First-principles data

* PbHgSSe [R-3m]: PET-MAD-S 1.6 (machine-learned potential) (remark: without LO-TO splitting) highest zone-center phonon frequency 200 cm⁻¹